First-principles data

GeSb2STe3, sheet, +3% uniaxial strain in its plane, at right angles to a shortest lattice vector
functional: PBE
remark: doubtful
electron affinity: 4.69 eV

CuF2, sheet
functional: MS2
electron affinity: 5.75 eV